Crystal; System; Functional; Remark; ΔIIR gained per cell (equal-height single line) [km/mol]
α-cristobalite SiO2(101) with 4.9 single silanols per nm²; gain peak (mostly the umbrella of CH3 bonded to Mo) in the infrared difference spectrum (after less before, reacting groups only, field normal to the surface, 20 cm-1 line width) of the step O-MoCl4* + AlMe3 → O-MoMeCl3* + AlMe2Cl (earlier: MoCl5 binds at O-H and loses Cl as HCl), 1.6 nm² cell; r²SCAN+rVV10; "not checked against measurements; the product may have lower forms"; 5.9